First-principles data

| Formula | System | Theory | Remark | Isotropic ¹⁹⁹Hg hyperfine coupling a [MHz] | Axial ¹⁹⁹Hg hyperfine coupling b (A∥ = a + 2b) [MHz] |
|---|---|---|---|---|---|
| m-HfO2 | Hg dopant on a Hf site (HgHf), charge -1, spin 1/2, about C1 symmetry, nucleus: Hg with 6 O at 2.12 to 2.40 Å, part of the defect, 2.21 Å from the atom with the most spin | PBEsol on HSE06 geometries | the isotropic part lacks core polarization | -703 | -117 |